DFT results

| Formula | System | Theory | Remark | Energy of the transition state relative to the gas-phase reactant [eV] |
|---|---|---|---|---|
| reaction Ru(C2H5)Cp(CO)2* → RuCp(CO)2* + C2H5* on Ru(10-15) precovered with 8.9 CO per nm² | A = 1.69 nm² | RPBE//rev-vdW-DF2 | the barrier may be far too high, as the path may not begin at the reactant's lowest pose; any barrier to entering the layer is left out | 2.77 |
| reaction Ir(MeCp)(chd)* → Ir(chd)* + (MeCp)* on Ir(100) | chd: 1,3-cyclohexadiene | RPBE//rev-vdW-DF2 | - | -1.49 |
| elementary step Mo(C₆H₆)(CO)₃(ads) → Mo(cyclo[CCHCHCHCHCH])(CO)₃(ads) + H(ads) on Mo(110) precovered with 9.1 NH nm⁻² | A = 1.75 nm² | rev-vdW-DF2 | this method missed its lab check on clean surfaces' barriers; the barrier may be too high, as the path starts above the reactants' lowest state; counts from the reactant's rearranged layer; the top may be too high, as its layer is in a higher form than the reactant's | -2.27 |
| the reaction RhCl(PF3)2* → Rh(PF3)2* + Cl* on Rh(211) precovered with 7.9 O per nm² | 1.78 nm² cell | RPBE//rev-vdW-DF2 | the barrier may be far too high, as the path may not begin at the reactant's lowest pose; the saddle has no imaginary mode on a rigid slab; the layer rearranges into a higher form than its reference, and a lower one may exist | 0.17 |